## Na4Ga3Si3O12Br sodalite
DFT (r2SCAN) results
atomic volume: 16 Å^3/atom